1. SiHF₃(ads) on HfSi(210) (Si-term., b < c < a): detailed balance with unit sticking on r2SCAN+rVV10//rev-vdW-DF2 (remark: the same calculation in rev-vdW-DF2 missed its lab check on binding energies; some starts fell apart, so it may be short-lived) log10(k_des/s⁻¹) at 200 °C 4.4, log10(k_des/s⁻¹) at 300 °C 6.5, log10(k_des/s⁻¹) at 400 °C 8.0
2. TiN(001)/m-ZrO₂(010)/TiN(001) (+5.5 O/nm²), Ti atom (bonded to 5 N at 2.04 to 2.33 Å, 1 O at 2.12 Å and 1 Cl at 2.48 Å; bonded to the added Cl; in the electrode's outer plane) at interstitial Cl (2.3 Å into the monoclinic ZrO2(010) from the electrode's outer plane) in a stack: r2SCAN ΔSCF (remark: atoms' shifts narrowly missed their lab check; one small model of the interface) Ti 2p chemical shift relative to the same atom in the absence of the defect -0.02 eV
3. beta-gallium oxide, substitutional nitrogen impurity at the oxygen site neighboring a substitutional sulfur impurity at the oxygen site, charge -1, on the O site with 4 Ga at 1.87 to 2.07 Å and the O site with 3 Ga at 1.84 to 1.94 Å, atom: S with 3 Ga at 2.16 to 2.31 Å, part of the defect: PBEsol ΔSCF on r2SCAN geometries (remark: such values missed their lab check, which had only other elements) S 2p XPS chemical shift vs. S on the O site (q = 0) -0.65 eV
4. monoclinic zirconia, substitutional carbon impurity at the oxygen site neighboring a substitutional yttrium impurity at the zirconium site, charge -1, on the O site with 4 Zr at 2.15 to 2.27 Å: r²SCAN net Bader charge of one oxygen atom located 2.9 Å from the centre of the defect -1.37 e, net Bader charge of one zirconium atom located 3.0 Å from the centre of the defect 2.58 e, mean Bader charge on 2 O atoms at 3.1 Å from the defect centre -1.31 e, mean Bader charge on 2 O atoms at 3.4 Å from the defect centre -1.33 e, net Bader charge of one oxygen atom located 3.5 Å from the centre of the defect -1.30 e, net Bader charge of one oxygen atom located 3.6 Å from the centre of the defect -1.34 e